Simulation summary

rhombohedral Mg2Pb2SnS5 (R3m) by r2SCAN => formation energy from the elements -1.0 eV atom⁻¹
Pd3Al (I4/mcm), neutral C interstitial, 32-atom cell by rev-vdW-DF2 => N(E) within ~0.4 eV of EF 0.401 states/eV per atom
tetragonal ordered BaPbHf0.5Zr1.5O6 (P-4m2) by MS1 (remark: doubtful: it includes the strain energy of another functional's geometry) => formation energy from the elements -3.0 eV atom⁻¹
Sc4Ru3Ga (R-3m), (10-10) surface, 3.9 Å film by WC => N(E) within ~0.2 eV of EF 0.716 states/eV per atom
trigonal Pd2Ge (P31m), indium substituting for palladium (11-fold site), on 1 of 18 sublattice sites by r2SCAN => N(E) within ~0.4 eV of EF 0.210 states/eV per atom
tetragonal YNb2Ru3 (P4/mmm) by r2SCAN => unit-cell parameter a 3.163 Å, lattice parameter c 10.36 Å
tetragonal MgRh2NiN (P4/mmm) by r2SCAN => N(E) within ~0.4 eV of EF 0.683 states/eV per atom
1T-TaS2 (P-3m1), antimony substituting for tantalum, on 1 of 9 sublattice sites by LDA (remark: doubtful: it includes the strain energy of another functional's geometry) => substitution energy E_sub 3.0 eV